DFT results

crystal; space group; system; theory; result; measured
super-Cmcm InSb; -; -; GGA-PBEsol; "polycrystalline shear wave velocity 1.722 km s⁻¹; Debye temperature from elastic wave velocities 190.8 K"; "InSb (F-43m): transverse speed of sound 1.91 km/s (293 K); InSb (zinc blende, F-43m): Debye temperature 206 K (average value)"
MnFeNi₂; Pmmm; biaxially strained by -1% in the (001) plane; LDA (VWN); magnetic moment per atom 0.00 μB/atom; -
ScBN₂; C2/m; -; DFT-LDA; formation energy from the elements -1.09 eV/atom; -
AlBN2; Amm2; -; HSE; calculated bandgap energy 3.47 eV; -